According to optB88-vdW, In_Au in Sr3Au2 (#148) (1 out of 12) (remark: doubtful: it includes the strain energy of another functional's geometry) has an energy of substitution of 1.21 eV.

According to DFT-PBEsol, Cl_Se (site 3 of 3) in In6GaTe4Se3 (#8) (1 out of 9) has an energy of substitution of -0.30 eV.

According to DFT (r2SCAN), Cu substituting for Ag in AgSn5 (Fmmm) (1 in 4) has an energy of substitution of -0.03 eV.

At the hybrid DFT (HSE06) level, Pt substituting for Cu in CuSiO3 (Pmma) (1 in 6) (remark: not the ground state; doubtful: it includes the strain energy of another functional's geometry) shows an energy of substitution of 1.45 eV.

At the optB88-vdW level, In_Sn in LaIr2SnSb (#67) (1 out of 6) (remark: doubtful: it includes the strain energy of another functional's geometry) shows an energy of substitution of -0.06 eV.

At the hybrid DFT (HSE06) level, Al_Pt in Ti3Rh2Pt2 (#12) (1 out of 8) shows an energy of substitution of 0.52 eV.

At the PBEsol+D3(BJ) level, Hg_Zn in wurtzite-kesterite Ag2ZnSiS4 (1 out of 4) (remark: doubtful: it includes the strain energy of another functional's geometry) shows an energy of substitution of 1.03 eV.

At the SevenNet-0 (machine-learned potential) level, Cl substituting for P in SrPdP (I41md) (1 in 10) shows an energy of substitution of -0.49 eV.

At the DFT (r2SCAN) level, N_O (site 6 of 12) in gamma-copper molybdate (1 out of 24) shows an energy of substitution of 4.25 eV.

According to hybrid DFT (HSE06), Si substituting for Al (site 3 of 4) in Ca3YAl8 (P3m1) (1 in 24) (remark: doubtful: it includes the strain energy of another functional's geometry) has an energy of substitution of 0.06 eV.

According to hybrid DFT (HSE06), Cd_Cu in KCuS (#62) (1 out of 8) has an energy of substitution of 1.59 eV.

At the hybrid DFT (HSE06) level, Te_S (next to 3 Nb) in a sheet of NiNb2S4Se2 (1 out of 12) shows an energy of substitution of 0.87 eV.